Ge5Se2Sn2Te5 (Cm), neutral vacant Ge site (site 1 of 5), calculated in a cell of 42 atoms / DFT-HSE06 / calculated widest band gap in the vicinity of the Fermi level: 0.769 eV / calculated highest occupied to lowest unoccupied eigenvalue gap: 0.000 eV
GeO8Ti2Zr (Cmm2), neutral Ti on the Ge site, pure-element reservoirs, 48-atom supercell / SevenNet-0+D3(BJ) (machine-learned potential) / defect formation energy: -4.41 eV
FeLaSi3 (I4mm), neutral Fe self-interstitial, calculated in a cell of 25 atoms / DFT-HSE06 (remark: doubtful: the average over energy may be far from the value at the Fermi level itself, and can even change the other way) / density of electronic states g(E) within roughly 0.4 eV on either side of the Fermi level: 0.308 states/eV per atom
Mg3Ga2GeO8 (Cm), neutral O vacancy (site 1 of 8), 28-atom cell, from the pure elements / WC (remark: doubtful: it includes the strain energy of another functional's geometry) / defect formation energy: 4.79 eV